{"compound": "Sm3Sb5O12", "space_group": "I-43m", "method": "HSE06", "remark": "4f levels left out", "calculated smallest direct gap [eV]": 4.26, "calculated band gap with SOC [eV]": 4.25, "calculated minimum direct band gap with spin-orbit coupling [eV]": 4.25}
{"compound": "Tl2Ag2ThS4", "space_group": "C2/m", "method": "HSE06", "calculated smallest direct gap [eV]": 2.12, "calculated band gap with SOC [eV]": 1.94, "calculated minimum direct band gap with spin-orbit coupling [eV]": 2.04}
{"compound": "V2(PO4)3", "space_group": "P-1", "method": "HSE06", "calculated smallest direct gap [eV]": 2.08}
{"compound": "Ba2CoSbO6", "space_group": "I4/mmm", "method": "HSE06", "calculated smallest direct gap [eV]": 2.79, "calculated band gap with SOC [eV]": 2.76}
{"compound": "C14H12ClNO2", "space_group": "P-1", "method": "r2SCAN+rVV10", "calculated smallest direct gap [eV]": 3.35}
{"compound": "orthorhombic barium vanadium sulfide", "space_group": "Cmc21", "method": "HSE06", "calculated smallest direct gap [eV]": 1.96}
{"compound": "MgMnSc2O6", "space_group": "R-3", "method": "HSE06", "calculated smallest direct gap [eV]": 4.30}
{"compound": "TlYP2Se6", "space_group": "P21", "method": "HSE06", "calculated smallest direct gap [eV]": 2.34, "calculated band gap with SOC [eV]": 2.05, "calculated minimum direct band gap with spin-orbit coupling [eV]": 2.29}
{"compound": "CoRhAsO6", "space_group": "P-31c", "method": "HSE06", "calculated smallest direct gap [eV]": 0.55}
{"compound": "NaGdP4O12", "space_group": "P21/c", "method": "HSE06", "calculated smallest direct gap [eV]": 7.67}
{"compound": "LaAcFeN3", "space_group": "P21/m", "method": "HSE06", "calculated smallest direct gap [eV]": 1.61, "calculated band gap with SOC [eV]": 1.48}
{"compound": "C10H8AgN3O2", "space_group": "P2/c", "method": "r2SCAN+rVV10", "calculated smallest direct gap [eV]": 1.19}
{"compound": "C4H4CdN6S4", "space_group": "C2/c", "method": "HSE06", "calculated smallest direct gap [eV]": 3.74, "calculated band gap with SOC [eV]": 3.63}
{"compound": "TlMnGe2Cl8", "space_group": "P-1", "method": "HSE06", "calculated smallest direct gap [eV]": 1.58, "calculated band gap with SOC [eV]": 1.57}
{"compound": "RbFeBr3", "space_group": "P-1", "method": "HSE06", "calculated smallest direct gap [eV]": 3.90}
{"compound": "Cs2NaCoO4", "space_group": "P21/m", "method": "HSE06", "calculated smallest direct gap [eV]": 2.92, "calculated band gap with SOC [eV]": 2.92}
{"compound": "Rb2GdTmS4", "space_group": "P-3m1", "method": "r2SCAN+rVV10", "remark": "4f levels left out", "calculated smallest direct gap [eV]": 2.66}
{"compound": "KAs4O6I", "space_group": "P6/mmm", "method": "HSE06", "calculated smallest direct gap [eV]": 4.19, "calculated band gap with SOC [eV]": 3.54, "calculated minimum direct band gap with spin-orbit coupling [eV]": 4.09}
{"compound": "HgZrF6", "space_group": "Fm-3m", "method": "HSE06", "calculated smallest direct gap [eV]": 6.57, "calculated band gap with SOC [eV]": 5.85, "calculated minimum direct band gap with spin-orbit coupling [eV]": 6.39}
{"compound": "CdPuO4", "space_group": "Cmmm", "method": "r2SCAN", "calculated smallest direct gap [eV]": 0.75, "calculated band gap with SOC [eV]": 0.67}
{"compound": "Rb2Na2ThS4", "space_group": "C2/m", "method": "HSE06", "calculated smallest direct gap [eV]": 3.58, "calculated band gap with SOC [eV]": 3.57, "calculated minimum direct band gap with spin-orbit coupling [eV]": 3.57}
{"compound": "NaEuTi2O6", "space_group": "Pmn21", "method": "HSE06", "calculated smallest direct gap [eV]": 2.98}
{"compound": "C9H4N3OSTl", "space_group": "P21/c", "method": "r2SCAN+rVV10", "calculated smallest direct gap [eV]": 2.06, "calculated band gap with SOC [eV]": 2.06}
{"compound": "Ba2CaBi2", "space_group": "Ibam", "method": "HSE06", "calculated smallest direct gap [eV]": 1.10, "calculated band gap with SOC [eV]": 0.77, "calculated minimum direct band gap with spin-orbit coupling [eV]": 0.77}